DFT results

Na6OSe2 (P-3m1, No. 164); r²SCAN; Bader volume averaged over Na sites: 10.0 Å^3; Bader volume averaged over O sites: 24.0 Å^3; Bader volume averaged over Se sites: 47.7 Å^3
AcSnSbO6 (P-31c, No. 163); r²SCAN; Bader volume averaged over Ac sites: 22.9 Å^3; Bader volume averaged over Sn sites: 10.0 Å^3; Bader volume averaged over Sb sites: 9.0 Å^3; Bader volume averaged over O sites: 15.5 Å^3
C8H20NiO8 (P-1, No. 2); r2SCAN+rVV10; Bader volume averaged over Ni sites: 8.9 Å^3; Bader volume averaged over H sites: 4.6 Å^3; Bader volume averaged over C sites: 7.4 Å^3; Bader volume averaged over O sites: 15.1 Å^3
SrNp4O12 (C2/m, No. 12); r2SCAN+U; Bader volume averaged over Sr sites: 16.0 Å^3; Bader volume averaged over Np sites: 15.3 Å^3; Bader volume averaged over O sites: 16.5 Å^3
Mg3Co2O7 (Cmc21, No. 36); r2SCAN+U; Bader volume averaged over Mg sites: 4.6 Å^3; Bader volume averaged over Co sites: 6.7 Å^3; Bader volume averaged over O sites: 11.8 Å^3
Ti2V3W2 (R-3m); r²SCAN; Bader volume averaged over Ti sites: 10.7 Å^3; Bader volume averaged over V sites: 14.1 Å^3; Bader volume averaged over W sites: 21.4 Å^3
HfCoZn11 (C2/m, No. 12); r²SCAN; Bader volume averaged over Hf sites: 16.1 Å^3; Bader volume averaged over Co sites: 13.0 Å^3; Bader volume averaged over Zn sites: 14.1 Å^3
Co3Al3Si4 (Im-3m, No. 229); r²SCAN; Bader volume averaged over Co sites: 18.6 Å^3; Bader volume averaged over Al sites: 7.1 Å^3; Bader volume averaged over Si sites: 13.2 Å^3
Sc4Nb2Ga3C3 (C2/c); r²SCAN; Bader volume averaged over Sc sites: 10.8 Å^3; Bader volume averaged over Nb sites: 14.2 Å^3; Bader volume averaged over Ga sites: 25.2 Å^3; Bader volume averaged over C sites: 14.9 Å^3
ScTa2S4 (Imm2, No. 44); r²SCAN; Bader volume averaged over Sc sites: 12.3 Å^3; Bader volume averaged over Ta sites: 13.5 Å^3; Bader volume averaged over S sites: 22.3 Å^3
Co6OF11 (P1, No. 1); r2SCAN+U; Bader volume averaged over Co sites: 9.0 Å^3; Bader volume averaged over O sites: 13.2 Å^3; Bader volume averaged over F sites: 12.7 Å^3
Ti4Ni15Ga (P4/mmm, No. 123); r²SCAN; Bader volume averaged over Ti sites: 8.8 Å^3; Bader volume averaged over Ni sites: 12.0 Å^3; Bader volume averaged over Ga sites: 11.1 Å^3
CaPdO(AsO4) (P-1); r²SCAN; Bader volume averaged over Ca sites: 11.9 Å^3; Bader volume averaged over Pd sites: 13.7 Å^3; Bader volume averaged over As sites: 7.8 Å^3; Bader volume averaged over O sites: 13.5 Å^3
NdCuOSe (P4/nmm, No. 129); r²SCAN; Bader volume averaged over Nd sites: 17.5 Å^3; Bader volume averaged over Cu sites: 13.6 Å^3; Bader volume averaged over O sites: 12.9 Å^3; Bader volume averaged over Se sites: 26.2 Å^3
LaCrC (P4/nmm, No. 129); r2SCAN+rVV10; Bader volume averaged over La sites: 29.1 Å^3; Bader volume averaged over Cr sites: 9.5 Å^3; Bader volume averaged over C sites: 14.2 Å^3
Rb2Zn3(P2O7)2 (P21, No. 4); r²SCAN; Bader volume averaged over Rb sites: 27.2 Å^3; Bader volume averaged over Zn sites: 11.1 Å^3; Bader volume averaged over P sites: 2.9 Å^3; Bader volume averaged over O sites: 17.2 Å^3
Rb4U3SnO12 (Im-3m, No. 229); r²SCAN; Bader volume averaged over Rb sites: 23.0 Å^3; Bader volume averaged over U sites: 14.3 Å^3; Bader volume averaged over Sn sites: 18.3 Å^3; Bader volume averaged over O sites: 15.0 Å^3
BiCoTeO6 (P-31c, No. 163); r2SCAN+U; Bader volume averaged over Bi sites: 17.6 Å^3; Bader volume averaged over Co sites: 7.2 Å^3; Bader volume averaged over Te sites: 8.6 Å^3; Bader volume averaged over O sites: 13.0 Å^3
Nb8Ga (Fmmm); r²SCAN; Bader volume averaged over Nb sites: 17.7 Å^3; Bader volume averaged over Ga sites: 17.7 Å^3
Co4Ni7Cu (P-3m1, No. 164); r²SCAN; Bader volume averaged over Co sites: 10.4 Å^3; Bader volume averaged over Ni sites: 10.7 Å^3; Bader volume averaged over Cu sites: 10.8 Å^3
PdTaF6 (I4/mmm); r²SCAN; Bader volume averaged over Pd sites: 21.4 Å^3; Bader volume averaged over Ta sites: 8.7 Å^3; Bader volume averaged over F sites: 16.3 Å^3
Rh4ZnAl5 (P4/mmm, No. 123); r²SCAN; Bader volume averaged over Rh sites: 22.1 Å^3; Bader volume averaged over Zn sites: 17.3 Å^3; Bader volume averaged over Al sites: 5.9 Å^3
KCuCdS2 (P2/c, No. 13); r2SCAN+rVV10; Bader volume averaged over K sites: 21.4 Å^3; Bader volume averaged over Cu sites: 17.9 Å^3; Bader volume averaged over Cd sites: 18.6 Å^3; Bader volume averaged over S sites: 31.3 Å^3
Ti2V2Zn (I4/mmm); r²SCAN; Bader volume averaged over Ti sites: 12.3 Å^3; Bader volume averaged over V sites: 15.9 Å^3; Bader volume averaged over Zn sites: 19.2 Å^3